Calculated properties

When MgCN2 [R-3m, rhombohedral] is calculated with r2SCAN, the electronic contribution to the dielectric constant from r2SCAN is 3.21.

When SnZr3O8 [Pmmm, orthorhombic] is calculated with r2SCAN, the electronic contribution to the dielectric constant from r2SCAN is 4.49.

We ran r2SCAN on Ga6Mg5O14 [P-1, triclinic] and found that its electronic contribution to the dielectric constant from r2SCAN is 3.47.

When Ga2ZnTe2Se2 [C2, monoclinic] is calculated with r2SCAN, the electronic contribution to the dielectric constant from r2SCAN is 8.00.

We ran r2SCAN on HfCuRbS3 [Cmcm, orthorhombic] and found that its electronic contribution to the dielectric constant from r2SCAN is 6.50.

When CaBi2O6 [P-31m] is calculated with r2SCAN, the electronic contribution to the dielectric constant from r2SCAN is 4.30.

When RaGeO3 [P212121, orthorhombic] is calculated with r2SCAN, the electronic contribution to the dielectric constant from r2SCAN is 3.07.

When Al3BC [P63/mmc] is calculated with r2SCAN, the electronic contribution to the dielectric constant from r2SCAN is 10.74.

In the lab, TiO2 (rutile, P42/mnm) shows an electronic permittivity of 7.33 (low temperature). We ran r2SCAN on TiO2 [Fd-3m, cubic] and found that its electronic contribution to the dielectric constant from r2SCAN is 2.99.

When NaZnP [P4/nmm] is calculated with r2SCAN, the electronic contribution to the dielectric constant from r2SCAN is 7.86.

When LuCaB3O7 [Cmm2, orthorhombic] is calculated with r2SCAN, the electronic contribution to the dielectric constant from r2SCAN is 3.30.

When HfPbO3 [R3c, rhombohedral] is calculated with r2SCAN, the electronic contribution to the dielectric constant from r2SCAN is 5.42.